Calculated properties

With PBEsol, we obtain for a manganese dopant on an iron site in Ir7Fe (I4/mmm) (1 in 4) a substitution energy of -0.41 eV.

Calculations on a bismuth dopant on a silicon site in thortveitite (scandium disilicate) (C2/m) (1 in 8) with MACE-MPA-0+D3(BJ) (machine-learned potential) yield a substitution energy of 7.44 eV.